Computed values

* PtCuAl3 [I4mm]: r2SCAN density of states within about 0.2 eV of the Fermi level 0.239 states/eV per atom
* W4Ru5Al [P4/mmm, no. 123]: PBEsol density of states within about 0.2 eV of the Fermi level 0.864 states/eV per atom